First-principles data

We ran DFT-r2SCAN on LiAlO2 (space group No. 194) (at 4 GPa) and found that its conduction-band effective mass is 0.53 mₑ.
When C6H6In2F2O4 (space group No. 2) is calculated with r²SCAN+D3(BJ), the conduction-band effective mass is 0.97 mₑ.
When Tl2SeCl4Br2 (space group No. 139) (+3% biaxial strain in the (001) plane) is calculated with DFT-r2SCAN, the conduction-band effective mass is 0.49 mₑ.
We ran DFT-r2SCAN on YGa3Al2N6 (space group No. 21) and found that its conduction-band effective mass is 0.25 mₑ.
When Mg2ScSbO6 (space group R3) is calculated with BEEF-vdW, the conduction-band effective mass is 0.52 mₑ.
When CdHgZn3Te5 (space group No. 160) is calculated with DFT (LDA), the conduction-band effective mass is 0.04 mₑ.
We ran PBEsol+SOC on SrZnYTaO6 (space group No. 216) and found that its conduction-band effective mass is 0.73 mₑ.
When Pb5ZnS2Te4 (space group No. 8) is calculated with DFT-PBEsol, the conduction-band effective mass is 0.63 mₑ.
When K2Ti4O9 (space group No. 12) (-1.2% uniaxial strain along [010]) is calculated with DFT-PBEsol (remark: doubtful: the k-points may have missed a band edge, or a crossing of bands), the conduction-band effective mass is 2.34 mₑ.
We ran r²SCAN+D4 on C4H4N2O3 (space group No. 2) (at 3 GPa) and found that its conduction-band effective mass is 1.82 mₑ.
When defect chalcopyrite HgGa2Se4 (+1% uniaxial strain along [001]) is calculated with AM05, the conduction-band effective mass is 0.11 mₑ.
When C17H10N5O8S4 (space group No. 2) is calculated with HSE12s (remark: doubtful), the conduction-band effective mass is 6.43 mₑ.
When palmierite-type Ba3Nb2O8 (+1% biaxial strain in the (0001) plane) is calculated with DFT-PBEsol, the conduction-band effective mass is 0.43 mₑ.
We ran BEEF-vdW on YTaS4 (space group No. 10) (remark: doubtful) and found that its conduction-band effective mass is 0.41 mₑ.
When C5Cl3MnO5Sn (space group No. 14) is calculated with DFT (LDA), the conduction-band effective mass is 1.62 mₑ.
We ran PBEsol+D3 on Ge2H2Cl4 (space group No. 14) (remark: doubtful) and found that its conduction-band effective mass is 1.64 mₑ.